DFT results

compound; system; functional; remark; initial-state ΔBE(Ga 1s) vs. the Ga mean in the defect-free film [eV]; initial-state ΔBE(Ga 1s) vs. the same atom without the defect [eV]
a-Ga2O3; "Ga atom (bonded to 5 O; 3.04 Å from the defect) at an O vacancy (charge +2; the missing O was bonded to 3 Ga; nearest metals Ga at 2.4 Å, Ga at 2.7 Å, Ga at 2.8 Å, Ga at 3.0 Å and Ga at 3.0 Å)"; r²SCAN; "not checked against measurements; a learned potential made the glass; without the cell's charged background, about 0.2 eV higher per unit of positive charge; with the core hole its sign may differ"; 0.16; 0.20